We ran PET-OMat-S (machine-learned potential) on the CuSiSm (11-20) surface (P6$_{3}$/mmc, #194) (4.1 Å film) and found that its surface energy per unit area is 1.37 J m⁻². We ran PET-OMat-S (machine-learned potential) on the hexalithium uranate (10-11) surface (R-3m, #166) (15.5 Å film) and found that its surface energy per unit area is 0.45 J m⁻². When the (001) surface of InRhO3 (Pnma) (10.5 Å film) is calculated with SevenNet-l3i5+D3(BJ) (machine-learned potential), the surface energy per unit area is 1.42 J m⁻². We ran r2SCAN meta-GGA on the Co$_{5}$FeZn$_{2}$ (100) surface (I4/mmm, #139) (7.9 Å film) (remark: doubtful: it includes the strain energy of another functional's geometry) and found that its surface energy per unit area is 2.15 J m⁻². We ran DFT-LDA on the GePd$_{5}$PtSi$_{2}$ (010) surface (Amm2, #38) (16.7 Å film) (remark: doubtful: it includes the strain energy of another functional's geometry) and found that its surface energy per unit area is 1.95 J m⁻². When the Co$_{4}$MgSn$_{6}$ (001) surface (I-42m, #121) (9.3 Å film) is calculated with r2SCAN meta-GGA, the surface energy per unit area is 1.14 J m⁻². We ran HSE06 hybrid DFT on the Ca$_{4}$NSn$_{2}$ (001) surface (I4$_{1}$/amd, #141) (7.2 Å film) (remark: doubtful: it includes the strain energy of another functional's geometry) and found that its surface energy per unit area is 0.64 J m⁻². When the F$_{6}$In$_{2}$Zr (010) surface (C2/m, #12) (11.6 Å film) is calculated with HSE06 hybrid DFT, the surface energy per unit area is 0.12 J m⁻². We ran GGA-PBEsol on the CoLaSr (100) surface (Cmcm, #63) (5.9 Å film) (remark: doubtful: a label or description may not fit the structure that was computed) and found that its surface energy per unit area is 0.68 J m⁻². We ran HSE06 hybrid DFT on the AlCoCu$_{2}$ (010) surface (C2/m, #12) (5.4 Å film) (remark: doubtful: it includes the strain energy of another functional's geometry) and found that its surface energy per unit area is 1.56 J m⁻². We ran GGA-PBEsol on the CN$_{3}$Ti$_{2}$Zr$_{2}$ (11-20) surface (R3m, #160) (6.3 Å film) and found that its surface energy per unit area is 3.01 J m⁻². We ran HSEsol on the (100) surface of Ni3B (Cmcm) (6.8 Å film) (remark: doubtful: it includes the strain energy of another functional's geometry) and found that its surface energy per unit area is 2.95 J m⁻².